formula & symmetry & functional & remark & ΔH$_{mix}$ relative to IrMoO$_{5}$ (Amm2) and IrWO$_{5}$ (Amm2) [meV per atom] \\
\hline
monoclinic ordered IrMo$_{0.5}$W$_{0.5}$O$_{5}$ & Cm, #8 & r2SCAN meta-GGA & doubtful: it includes the strain energy of another functional's geometry & -0.882 \\